Calculated properties

r²SCAN gives a Tb2Cu2In(100) slab [No. 127] (terminated by Tb over Cu) a γ_surf of 1.4 J m⁻².
r2SCAN+rVV10 with HSE06 band edges predicts that the H_i defect in Sr4SbAsO [No. 107] (in the growth that favours it most) has a formation energy (charge +1, Fermi level at VBM) of 0.41 eV and a formation energy (charge -1, Fermi level at VBM) of 2.02 eV.